Q: What does HSE06 ΔSCF on r2SCAN+rVV10 geometries give for a C atom (bonded to H, O and C, and to O of the surface) of intact adsorbed MeCHO on hydroxyl-covered monoclinic HfO2(-111) with OH densities of 2.3 nm⁻² (terminal) and 2.3 nm⁻² (bridging) (coverage 0.76 × 10¹⁴ cm⁻²) (remark: its lab check passed, but had no case like this; a bond of the surface opens)?
A: The C 1s binding energy (referenced to the vacuum level of the adsorbate-free surface, calibrated to one measured line) is 292.52 eV.

Task: estimate the ωB97X-D3(BJ) result for gaseous SiHCl2⁺ (singlet, cation of: dichlorosilyl radical).
Answer: distance between the silicon and hydrogen atoms 1.462 Å, central atom–ligand distance d(Si–Cl) 1.942 Å, angle Cl-Si-Cl 121 degrees and Cl-Si-H bond angle 120 degrees

Task: estimate the harmonic transition-state theory on optB88-vdW//rev-vdW-DF2 result for SiHCl2* → SiCl2* + H* on Ni(111) (remark: the same calculation in rev-vdW-DF2 missed its lab check on barriers; the saddle is mainly another motion than the bond's breaking).
Answer: base-10 logarithm of the forward reaction rate constant in s⁻¹ at 200 °C 12.1, base-10 logarithm of the forward reaction rate constant in s⁻¹ at 300 °C 12.2, base-10 logarithm of the forward reaction rate constant in s⁻¹ at 400 °C 12.2 and log10 of the backward rate constant in site⁻¹ s⁻¹ at 300 °C and unit coverages 6.8

Task: estimate the a collision-limit estimate on CCSD(T)//PBE0-D3(BJ) result for the gas-phase reaction Ni(MeCp)2 → Ni(MeCp) + MeCp (remark: not checked against measurements).
Answer: upper limit of log10 k∞ (k∞ in s⁻¹) at 200 °C -21.4, upper limit of log10 k∞ (k∞ in s⁻¹) at 300 °C -14.2 and upper limit of log10 k∞ (k∞ in s⁻¹) at 400 °C -9.1

Task: estimate the r2SCAN+rVV10 result for a shorted capacitor of tetragonal (P4mm) PbZr0.5Ti0.5O3 (001) between Cu(001) electrodes (17 cation planes thick, ending in (Zr,Ti)O2, ordered alloy, fcc Cu strained to fit the film, abrupt single-domain model, at the interface that the polarization points away from) (remark: not checked against measurements).
Answer: number of contacts from film O to electrode Cu, normalized by interface area 12.6 per nm², d_min(O_film–Cu_electrode) 1.96 Å, mean interfacial bond length between film O and electrode Cu 1.96 Å, number of contacts from film Zr to electrode Cu, normalized by interface area 15.7 per nm², d_min(Zr_film–Cu_electrode) 2.72 Å and mean interfacial bond length between film Zr and electrode Cu 3.14 Å

Q: What does transition-state theory on optB88-vdW//r2SCAN+rVV10 give for the reaction RuCp2 → C10H9Ru* + H* (by C-H scission; RuCp2 = bis(cyclopentadienyl)ruthenium) at a full inhibitor layer of acetic acid (bound by AcOH → C2H3O2* + ½ H2; 6.7 per nm²), less one molecule per cell, on bare Cu(111) (1.48 nm² cell, gas at 10 Pa) (remark: not checked against measurements; an unconfirmed saddle; the inhibitors move aside, over an unknown barrier; with estimated vibrations)?
A: The Arrhenius activation energy Ea with the adsorbed state as initial state, T = 250 °C is 2.60 eV, the lg(k/s⁻¹) for the reaction starting from the adsorbed state, 250 °C is -12.4, the log10 of the reverse rate constant in s⁻¹ at 250 °C is 10.4 and the log10 of the reactive sticking coefficient at 250 °C is -22.7.

Task: estimate the ωB97M-V/SMD//B3LYP-D4 with no outer waters and a literature proton hydration energy result for the reaction C3H11N2⁺(aq) ⇌ C3H10N2(aq) + H⁺(aq) (ligand, in any protonation state: 1,3-diaminopropane) (remark: this method missed its lab check; the method's mean absolute error on like measurements is 3.0 log units).
Answer: acidity constant pK_a at 25 °C 9.0 and ΔrG° at 25 °C 51.1 kJ/mol

Q: What does r2SCAN on HSE06 geometries give for Zr_i in monoclinic zirconium oxide [No. 14] (charge +1, spin 1/2, about C1 symmetry, nucleus: Zr with 7 O at 2.13 to 2.44 Å and 2 Zr at 2.57 to 2.76 Å, part of the defect and with the most spin) (remark: hardly checked against measurements for such a metal; much of the isotropic part may be the PAW potential's error; the isotropic part is numerically unsure by about 3 MHz; the orbital term is left out, and may be large; the isotropic part lacks core polarization; in a test radical the isotropic part was over 25% off the all-electron value)?
A: The a_iso(⁹¹Zr) is -43.0 MHz.